First-principles data

## clean Cu(111) surface, reaction C3H7Cl2Si* → C3H7* + Cl2Si* at a full inhibitor layer of trichloro(propyl)silane (bound by Si(nPr)Cl3 → SiC3H7Cl2* + Cl*; 2.0 per nm²), 1.48 nm² cell
r2SCAN+rVV10 results
remark: an unconfirmed saddle
q_Bader of the reacting Cu atom at the transition state: 0.07 e
q_Bader of the reacting Si atom at the transition state: 1.57 e
q_Bader of the reacting C atom at the transition state: -0.26 e